Computed values

titanium(IV) selenide, sulfur substitutional on selenium (SSe) in a sheet, 1 out of 24
functional: r²SCAN
substitution energy: -0.32 eV

ilmenite-type zinc tin trioxide (R-3), titanium substitutional on tin (TiSn), 1 out of 8
functional: r2SCAN+rVV10
substitution energy: -4.32 eV

Pd2AuSnSb (P3m1), lead substitutional on tin (PbSn), 1 out of 6
functional: r2SCAN+rVV10+SOC
remark: doubtful: it includes the strain energy of another functional's geometry
substitution energy: 0.58 eV

tetragonal indium(II) telluride, niobium substitutional on indium (NbIn) (10-fold site), 1 out of 16
functional: r2SCAN+SOC
remark: doubtful: the cell's symmetry or starting geometry may have kept it from a lower structure
substitution energy: 3.26 eV

α-elemental tin, substitutional sodium (NaSn), 1 out of 32
functional: HSE06
remark: doubtful: it includes the strain energy of another functional's geometry
substitution energy: 2.07 eV

zinc orthosilicate (I-42d), tellurium substitutional on silicon (TeSi), 1 out of 4
functional: r²SCAN
substitution energy: 7.36 eV

Nb6WRh (Pm-3), manganese substitutional on tungsten (MnW), 1 out of 4
functional: r2SCAN+rVV10
substitution energy: 0.15 eV

Ge2Si (Pmm2), phosphorus substitutional on silicon (PSi) (site 1 of 4), 1 out of 16
functional: LDA
remark: doubtful
substitution energy: 0.37 eV